Calculated properties

The (01$\bar{1}$8) surface of Sc$_{3}$B$_{4}$S [R$\bar{3}$m] was studied in r²SCAN, where its surface formation energy equals 1.6 J m-2.
Within Boltzmann equation in PET-MAD, on a structure that the potential relaxed and DFT didn't, MgCd$_{2}$As$_{2}$ [Ibca] (temperature: 300) is found to have an average phonon thermal conductivity at room temperature from Boltzmann transport with an ML potential of 0.63 W/m-K, a lattice thermal conductivity along the most conductive direction at room temperature from the Boltzmann transport equation with a machine-learned potential of 0.68 W/m-K, a lowest directional lattice thermal conductivity at room temperature from the Boltzmann transport equation with a machine-learning interatomic potential of 0.56 W/m-K, a κ$_{L}$ anisotropy (max/min) at room temperature from the phonon BTE with an ML potential of 1.22, an average isotopically pure lattice thermal conductivity at room temperature (BTE, machine-learning potential) of 0.64 W/m-K and an average phonon linewidth as a percentage of frequency at room temperature from a BTE calculation with a machine learning potential (MLP) of 6.50 %.
Na$_{2}$MgSiS$_{4}$ [I$\bar{4}$2m] was studied in HSE06, where its calculated smallest direct gap equals 4.54 eV.
HfTiSn$_{2}$O$_{6}$ [R3m] (gap: HSE06, wavelength: 589, thickness: 500) was studied in r2SCAN with independent particles and HSE06's gap, at long wavelengths, where its static refractive index in the independent-particle approximation equals 2.38 and its zero-frequency birefringence at the independent-particle level equals 0.131.
BaIn$_{2}$Te$_{4}$ [Cccm] was studied in r2SCAN+rVV10, where its shear modulus G equals 14 GPa and its Young's modulus equals 36 GPa.
NdWBO$_{6}$ [P2$_{1}$] was studied in r2SCANh (remark: 4f moments left out), where its net magnetic moment μ equals 0.0 μ_B/atom.
CsGaP$_{2}$ [P2$_{1}$] (temperature: 900, bands: hse06, carriers: holes, doping: 19) was studied in phonons at Γ and the response to a field (r2SCAN), where its static dielectric constant used in AMSET equals 9.4 and its effective polar optical phonon energy ħω_po equals 18 meV.
Within Boltzmann equation in PET-MAD, on a structure that the potential relaxed and DFT didn't, LiGaAs [P-3m1] (temperature: 300) is found to have an average phonon thermal conductivity at room temperature from Boltzmann transport with an ML potential of 8.79 W/m-K, a lattice thermal conductivity along the most conductive direction at room temperature from the Boltzmann transport equation with a machine-learned potential of 8.86 W/m-K, a lowest directional lattice thermal conductivity at room temperature from the Boltzmann transport equation with a machine-learning interatomic potential of 8.64 W/m-K, a κ$_{L}$ anisotropy (max/min) at room temperature from the phonon BTE with an ML potential of 1.02, an average isotopically pure lattice thermal conductivity at room temperature (BTE, machine-learning potential) of 8.85 W/m-K and an average phonon linewidth as a percentage of frequency at room temperature from a BTE calculation with a machine learning potential (MLP) of 1.69 %.